DFT results

cluster of 5 W atoms on α-cristobalite SiO2(101) terminated by 2.4 OSi(CH3)3 and 2.4 OH groups per square nanometer, most stable structure located, not reacted with the substrate by r2SCAN+rVV10 (remark: this method missed its lab check; may include a change of the surface itself; an atom lies within the surface; rests on an intact structure that is metastable against reacting with the surface; a lower structure may have been missed) → energy gain per atom on clustering of isolated adatoms (positive if clustering is favorable) 3.82 eV, detachment energy of one atom to an isolated adatom 5.61 eV, energy per atom relative to the bulk metal 4.01 eV, energy released per atom on forming the adsorbed cluster from free gas-phase atoms (positive if exothermic) 4.35 eV, fragmentation energy, N → 3 + 2 atoms, both fragments adsorbed 6.58 eV
a 2-atom Mg cluster on hydroxylated monoclinic HfO2(-111), with 2.3 terminal OH and 2.3 bridging OH per nm², lowest form found, unreacted with the surface by r2SCAN+rVV10 (remark: this method missed its lab check; may include a change of the surface itself) → energy gain per atom on clustering of isolated adatoms (positive if clustering is favorable) 0.35 eV, detachment energy of one atom to an isolated adatom 0.69 eV, energy per atom relative to the bulk metal 0.62 eV, energy released per atom on forming the adsorbed cluster from free gas-phase atoms (positive if exothermic) 1.20 eV
a 3-atom Bi cluster on monolayer MoTe2, lowest form found, unreacted with the surface by rev-vdW-DF2 (remark: the same calculation in r2SCAN+rVV10 missed its lab check) → energy gain per atom on clustering of isolated adatoms (positive if clustering is favorable) 1.55 eV, detachment energy of one atom to an isolated adatom 2.18 eV, energy released per atom on forming the adsorbed cluster from free gas-phase atoms (positive if exothermic) 2.01 eV
a 2-atom Sb cluster on monolayer 1T-PtSe2, lowest form found, unreacted with the surface by HSE06+D3(BJ)//r2SCAN+rVV10 (remark: the same calculation in r2SCAN+rVV10 missed its lab check; the intact adatom is only metastable) → energy gain per atom on clustering of isolated adatoms (positive if clustering is favorable) 1.09 eV, detachment energy of one atom to an isolated adatom 2.18 eV
2-atom Mo cluster on H-covered Si(100)-(2×1), each dimer atom bearing one H, lowest-energy configuration found, surface reaction allowed by DFT-PBEsol (remark: the same calculation in r2SCAN+rVV10 missed its lab check; an atom lies within the surface; the lowest form lies wholly beneath the top layer; it reacts with the surface, and a lower structure may well be missing) → energy gain per atom on clustering of isolated adatoms (positive if clustering is favorable) 0.17 eV, energy per atom relative to the bulk metal 2.08 eV, energy released per atom on forming the adsorbed cluster from free gas-phase atoms (positive if exothermic) 5.04 eV